W3MoB8 in P3m1, -1.6% uniaxial strain along [0001]; DFT (PBE); mean ε_trans 0.380 %
NbW2Mo intermetallic in C2/m, C2/m order with 44% unlike pairs; SCAN (remark: doubtful: it includes the strain energy of another functional's geometry); formation energy per atom -0.04 eV per atom
Li4AuCuSb2 in R3m, +2% biaxial strain in the (0001) plane; DFT (PBEsol); E(ε) − E(0) 5.737 meV atom⁻¹; average in-plane normal stress (+ tensile, − compressive) 2.722 GPa
aluminum bismuth iron oxide AlBiFe2O6 in R3, on the lattice of TiBiFe2O6; DFT (r2SCAN); maximum atom-resolved spin moment 3.977 μ_B
AlTaCSi in R3m; PET-OMAD-S (machine-learned potential); bulk modulus B 166 GPa
indium gallium aluminum arsenide InGaAlAs3 in P3m1; optB88-vdW; V/N 26.0 A^3/atom
ordered Ge0.125Si0.875 in Pmm2, at 2 GPa; DFT (PBEsol); distance from germanium to the furthest atom in its first coordination sphere 2.379 Å; volume change -2.079 %
MoGa4 intermetallic in Immm; DFT (PBEsol); density of states N(E) averaged over approximately EF ± 0.2 eV 0.282 states/eV per atom
gallium aluminum oxide GaAlO3 in Cm, +1.5% uniaxial strain along [100]; GLLB-SC; conduction-band effective mass 0.37 m_e
SiSn in P3m1, -1.5% biaxial strain in the (0001) plane; GFN1-xTB (tight binding); E(ε) − E(0) 3.687 meV atom⁻¹; average in-plane normal stress (+ tensile, − compressive) -1.568 GPa
Ti2PdZn intermetallic in P4/mmm; DFT (r2SCAN); density of states N(E) averaged over approximately EF ± 0.4 eV 1.004 states/eV per atom
cubic RbPbI3 in Pm-3m; RPBE; single-crystal elastic constant C44 3.19 GPa; Poisson's ratio νH in the Hill approximation 0.304; longitudinal acoustic velocity (polycrystalline average) 2.257 km s⁻¹; vt (polycrystal) 1.198 km s⁻¹; Debye temperature derived from elastic moduli 104.4 K
rammelsbergite (NiAs2) in Pnnm, -0.8% biaxial strain in the (001) plane; DFT (PBEsol); density of states N(E) averaged over approximately EF ± 0.2 eV 0.385 states/eV per atom; E(ε) − E(0) 1.373 meV atom⁻¹; average in-plane normal stress (+ tensile, − compressive) -1.651 GPa
ordered Ge0.8125Si0.1875 in Cm, -1.5% uniaxial strain along [010], other dimensions held; HSE06@PBE; calculated band gap Eg 0.69 eV
RbAlSiO4 in P63, -3% uniaxial strain along [11-20]; DFT (PBE); E(ε) − E(0) 4.280 meV atom⁻¹; σ_uniaxial (tensile > 0) -2.662 GPa
tantalum vanadium oxide TaV3O8 in Pmmm; PET-OMat-S (machine-learned potential); Hill shear modulus 94.41 GPa; modulus of elasticity (Hill average) 247.7 GPa